compound & case & functional & remark & ⁶⁹Ga isotropic hyperfine coupling [MHz] & axial hyperfine coupling constant b of ⁶⁹Ga (with A∥ = a + 2b) [MHz] \\
\hline
hexagonal GaN & manganese replacing gallium neighboring lithium replacing gallium (MnGa–LiGa), charge 0, spin 1, about Cs symmetry, nucleus: Ga with 4 N at 1.92 to 2.00 Å, 3.18 Å from the atom with the most spin, mean of 2 alike & HSE & the isotropic part lacks core polarization & 35.1 & 2.07 \\